Computed values

Compound & System & Theory & Remark & V/N_cation at the transition state [Å^3] & Theoretical bandgap energy (at the transition state) [eV] \\
\hline
Gd-doped polar orthorhombic ZrO2 (Pca2₁) with Gd on 6.25% of cation sites and charge-compensating vacancies on 1.56% of O sites & (111) film at +2% biaxial strain, one quasi-random Zr30Gd2O63 cell, uniform polarization reversal with the polar and spacer layers swapping roles & r²SCAN+rVV10 & 4f levels left out & 34.88 & 4.28 \\